First-principles data

Compound & Case & Method & Remark & O K-edge onset energy (σ = 0.25 Mb) [eV] & Absorption-weighted mean photon energy ⟨E⟩ at the O K edge from 528 to 548 eV [eV] & Energy of the absorption maximum in the single-peaked O K-edge spectrum [eV] \\
\hline
non-crystalline InGaZnO4 & O atom (of a hydroxyl; neighbours Ga at 1.90 Å (which has 4 O), In at 2.17 Å (5 O); H at 0.981 Å; 0.98 Å from the defect) at interstitial H (charge +1; as a hydroxyl; nearest metals Ga at 2.5 Å, Ga at 2.6 Å, In at 2.6 Å, Ga at 2.9 Å and Zn at 3.1 Å), broadening of 1 eV, energy axis shifted so the ZnO peak matches experiment & r2SCAN with a full core hole & such values missed their lab check; a learned potential made the glass & 533.88 & 539.26 & 537.1 \\